Within r²SCAN, tetragonal Sr2Mn2OSe2F2 in I4/mmm, #139 is found to have a theoretical band gap of 1.41 eV.
Within r²SCAN, tetragonal FeOs4Al3 in P4/mmm, #123 is found to have a theoretical band gap of 0.00 eV.